Computed values

When the (010) surface of BaCaGeS4 (P21/m) (ending in half a plane of S over BaCaGeS2 and 2 S) is calculated with r2SCAN+rVV10, the surface energy is 0.4 J/m². When F vacancy in SrSF (Cmce) is calculated with r2SCAN with HSE06 band edges, the unpaired electrons (charge +1) is 0.00, the unpaired electrons (charge -1) is 0.00, the unpaired electrons (charge -2) is 1 and the unpaired electrons (charge -3) is 0.00.